Computed values

Crystal & Space group & System & Method & Result \\
\hline
CuLiO2 & C2/m, #12 & temperature: 300 & Boltzmann equation in r2SCAN+U & average lattice thermal conductivity at 300 K from the Boltzmann transport equation with r2SCAN+U 15.47 W m⁻¹ K⁻¹; lattice thermal conductivity along the least conductive direction at 300 K (r2SCAN+U) 5.79 W m⁻¹ K⁻¹; r2SCAN+U anisotropy ratio (max/min) of the lattice thermal conductivity at 300 K 5.7; average frequency-normalised phonon broadening at 300 K at the r2SCAN+U level 3.6 %; wave-like tunneling fraction of the lattice thermal conductivity at 300 K from the Boltzmann transport equation with r2SCAN+U 2.04 % \\
SnTi3O7 & P-1, #2 & - & DFT-r2SCAN & ΔHf -2.94 eV per atom \\
ScMgS2 & R-3m, #166 & spin-orbit: if heavy & DFT-r2SCAN & logarithmic average phonon frequency ω_log 20.0 meV; r2SCAN London penetration depth λL in the clean limit, including any SOC correction 58 nm; intrinsic coherence length ξ0 (r²SCAN, SOC-corrected where applicable) 2700 nm; electron–phonon coupling constant times mean square phonon energy (r2SCAN, including any spin–orbit correction) 198 meV² \\
Sn2Te3 & R-3m & (0001) surface & r2SCAN+rVV10 & WF 4.94 eV \\
Zr3Nb2MoC6 & R3m & - & DFT-r2SCAN & ρ 7.32 g/cm3; energy relative to the most stable decomposition products 21 meV atom⁻¹; atomisation energy per atom 7.50 eV per atom; DOS at the Fermi level 0.32 per eV per atom \\
MnNi3O7 & P-1, #2 & gap: HSE06, wavelength: 365, period: 100, width: 30, height: 150 & r2SCAN, with independent particles & refractive index n of the film at 365 nm 2.49; k_film(365 nm) 1.95 \\
Ni3Ca2O8 & C2/m, #12 & - & r2SCAN+U+rVV10 & V/N 10.9 Å3/atom \\
monoclinic MoGd2O6 & - & - & HSE06, on the structure from r2SCAN, of the electrons alone, at long wavelengths & birefringence Δn 0.072; refractive index 2.052 \\